* (001)-oriented Au6BiSn2 surface (C2/c, #15), film 3.5 angstroms in thickness: r²SCAN ⟨d_NN⟩ 2.664 Å, film thickness (nucleus to nucleus) 2.278 Å, min. internuclear distance 2.631 Å
* (10-10)-oriented F6Hg2Nb surface (P-31m, #162), film 17.3 angstroms in thickness: BEEF-vdW (remark: doubtful) work function Φ 6.60 eV
* InNTi2 (P63/mmc, #194), Ca_In defect, 1/8 substitution: r²SCAN DOS near E_F (about ±0.4 eV) 0.549 states/eV per atom
* ordered MoS0.25Se0.5Te1.25 (Cm, #8), As_Se defect (site 2 of 2), 1/4 substitution: optB88-vdW (remark: doubtful: it includes the strain energy of another functional's geometry) substitutional energy 1.19 eV
* Au3La3Mg2Sn (Amm2, #38): GGA-PBEsol lowest optical phonon frequency at Γ (imaginary shown as negative) 58.63 1/cm
* AlGaInN3 (Cc, #9), Zn_In defect, 1/6 substitution: r²SCAN lattice constant a 9.792 Å, unit-cell edge length b 5.638 Å, c 5.256 Å, mean distance between the dopant and its 4 nearest neighbours 2.079 Å, relative change in volume per atom -1.182 %
* (10-10)-oriented CdCl6Rb2Sn surface (R-3, #148), film 6.6 angstroms in thickness: r²SCAN ⟨d_NN⟩ 2.679 Å, film thickness (nucleus to nucleus) 5.599 Å, min. internuclear distance 2.402 Å
* IrMo2ReTa4 (Pmmm, #47): r²SCAN DOS near E_F (about ±0.4 eV) 0.424 states/eV per atom, G_VRH 126.2 GPa, Hill-averaged Young's modulus 327.4 GPa, isotropic Poisson ratio (VRH) 0.297, longitudinal wave velocity of the polycrystalline aggregate 5.161 km s⁻¹, polycrystalline transverse sound velocity 2.772 km s⁻¹
* (001)-oriented AlSe8W4 surface (F-43m, #216), film 5.1 angstroms in thickness: r2SCAN+D3(BJ)+SOC (remark: doubtful: it includes the strain energy of another functional's geometry) specific surface energy 0.60 J m⁻²
* Mo3Se7TeV (P3m1, #156), Sb_Se defect (site 7 of 7), with 14.3% antimony: rVV10 lattice constant a 3.381 Å, c 26.98 Å, mean distance between the dopant and its 3 nearest neighbours 2.907 Å, relative change in volume per atom 1.958 %
* AgIrScZr (F-43m, #216), Sc_Ag^0 defect, 32-atom host supercell: r2SCAN+SOC DOS near E_F (about ±0.4 eV) 0.781 states/eV per atom
* (100)-oriented ordered InP0.8As0.2 surface (I-4, #82), film 4.7 angstroms in thickness: GGA-PBEsol (remark: doubtful) work function Φ 4.42 eV
* ordered Ga0.375Al0.625P0.875As0.125 (R3m, #160), Sn_Ga defect (site 1 of 3), 1/9 substitution: r²SCAN lattice constant a 3.901 Å, c 76.32 Å, mean distance between the dopant and its 4 nearest neighbours 2.541 Å, relative change in volume per atom 1.074 %
* Pd4AuCu (P4/mmm), (101) surface, 10.7 Å film: r2SCAN+SOC (remark: doubtful: it includes the strain energy of another functional's geometry) specific surface energy 1.65 J m⁻²
* ordered In0.6Al0.4As0.4Sb0.6 (Cm, #8), Zn_Al defect (site 2 of 2), 1/6 substitution: PBEsol+D3(BJ) (remark: doubtful: it includes the strain energy of another functional's geometry) substitutional energy 0.29 eV
* (110)-oriented HNSr surface (I4mm, #107), film 13.2 angstroms in thickness: HSE electron affinity (EA) 1.00 eV
* (100)-oriented BaFMnP surface (P4/nmm, #129), film 5.9 angstroms in thickness: LDA total magnetic moment per atom 0.56 μB/atom
* As3SbTe4Y8 (R-3m, #166), v_Y^0 defect (next to 3 As and 3 Te), 32-atom simulation cell, with respect to the elemental phases: r²SCAN E_form 2.37 eV
* (100)-oriented O4RhSb surface (I41md, #109), film 9.8 angstroms in thickness: GGA-PBEsol DOS near E_F (about ±0.2 eV) 0.490 states/eV per atom
* CGeSi6 (Amm2, #38), Sb_Ge defect, 1/4 substitution: GGA-PBEsol substitutional energy 0.78 eV
* Ir2Rh3 (P21/m, #11): r²SCAN min. internuclear distance 2.676 Å
* sphalerite (zinc sulfide), Pd_Zn defect, 1/16 substitution: r²SCAN substitutional energy 2.94 eV
* AlPSSi, S_P^0 defect in a sheet, 48-atom host supercell: HSE (remark: doubtful: the cell's symmetry or starting geometry may have kept it from a lower structure) theoretical widest band gap in the vicinity of the Fermi level 1.948 eV, net spin magnetisation per cell 1 μ_B, maximum local spin moment 0.063 μ_B
* PdIn (P213), (001) surface, 7.8 Å film: TM (remark: doubtful) DOS near E_F (about ±0.2 eV) 0.327 states/eV per atom